We ran ωB97M-V/SMD//B3LYP-D4 on the aqueous cleavage of the Si-Ge bond of SiF3-GeH3 (a cluster model of SiGe) by water (3 further explicit waters, in pure water, associative path) (remark: this method missed its lab check) and found that its electronic energy of the product complex relative to the separated reactants is -107.0 kJ/mol.

We ran ωB97M-V/SMD//B3LYP-D4 on Si-Si bond cleavage in SiH(SiH3)2-SiH3 (a cluster model of silicon) by F⁻ in aqueous solution (1 M etchant, 2 more waters treated explicitly, associative channel) (remark: this method missed its lab check) and found that its electronic energy of the product complex relative to the separated reactants is -78.8 kJ/mol.

We ran ωB97M-V/SMD//B3LYP-D4 on the hydrolytic scission of the Si–O linkage of Si(OH)3-OSi(NH2)3, a molecular model of silicon oxynitride, facilitated by H3PO4 in aqueous medium (1 M etchant, 3 more waters treated explicitly, associative channel) (remark: this method missed its lab check) and found that its electronic energy of the product complex relative to the separated reactants is -79.6 kJ/mol.

When the reaction GeF3-GeH3 + H2O (Ge-Ge cleavage, aqueous, Ge cluster model) (3 additional explicit water molecules, pure water, associative mechanism) is calculated with ωB97M-V/SMD//B3LYP-D4 (remark: this method missed its lab check), the electronic energy of the product complex relative to the separated reactants is -21.5 kJ/mol.

We ran ωB97M-V/SMD//B3LYP-D4 on the aqueous cleavage of the Si-As bond of SiH2(OH)-AsH2 (a cluster model of arsenic-doped silicon) by OH⁻ with N(CH3)4⁺ (explicit solvation by 3 extra waters, 1 molar etchant in preassociated form, associative channel) (remark: this method missed its lab check) and found that its electronic energy of the product complex relative to the separated reactants is -136.6 kJ/mol.

When the aqueous cleavage of the Si-As bond of SiF3-AsH2 (a cluster model of arsenic-doped silicon) by HF (1 M etchant, 3 more waters treated explicitly, associative channel) is calculated with ωB97M-V/SMD//B3LYP-D4 (remark: this method missed its lab check; a structure keeps a stray imaginary mode), the electronic energy of the product complex relative to the separated reactants is -114.5 kJ/mol.

When the aqueous cleavage of the Sn-N bond of Sn(OH)3-NHSn(OH)3 (a cluster model of the oxidised surface of a nitride of Sn) by HF2⁻ (3 further explicit waters, etchant at 1 mol/L, a path on which the metal first binds the new group) is calculated with ωB97M-V/SMD//B3LYP-D4 (remark: this method missed its lab check; includes the metal's uptake of water; the metal may hold too few waters; forms with a further bridge, which can be much lower, were left out), the electronic energy of the product complex relative to the separated reactants is -264.2 kJ/mol.

We ran ωB97M-V/SMD//B3LYP-D4 on aqueous Si-O scission with H3PO4 as the etching species (Si(OH)3-OSiH3 cluster for SiO2) (A-type (associative) path, +1 explicit H2O, 1 M etchant) (remark: this method missed its lab check) and found that its electronic energy of the product complex relative to the separated reactants is -40.1 kJ/mol.

When the aqueous oxidation of the Si-Ge bond of SiH2(OH)-GeH3 (a cluster model of SiGe) by peracetic acid with HF (3 further explicit waters, etchant at 1 mol/L, its parts already together, multistep oxidation) is calculated with ωB97M-V/SMD//B3LYP-D4 (remark: this method missed its lab check), the electronic energy of the product complex relative to the separated reactants is -509.5 kJ/mol.

When the aqueous cleavage of the B-O bond of BF2-OSi(OH)3 (a cluster model of borosilicate glass) by H3PO4 with H3O⁺ (3 further explicit waters, etchant at 1 mol/L, its parts already together, associative path) is calculated with ωB97M-V/SMD//B3LYP-D4 (remark: this method missed its lab check), the electronic energy of the product complex relative to the separated reactants is -93.7 kJ/mol.